rhombohedral ScSb3S6 (R-3, #148) was studied in SOGGA, where its V/N equals 24.5 Å^3/atom.